Calculated properties

1. homogeneous gas-phase abstraction Ru(C4H6)(C6H5C2H5) + Br → Ru(cyclo[C(CHCH3)CHCHCHCHCH])(CH2CHCHCH2) + HBr, PhEt: ethylbenzene: ωB97X-D3(BJ) activation entropy at 298 K and 1 bar (from separated reactants, doublet path) -122.0 J/(mol K), zero-point contribution to the activation enthalpy (from separated reactants, doublet path) -18.9 kJ/mol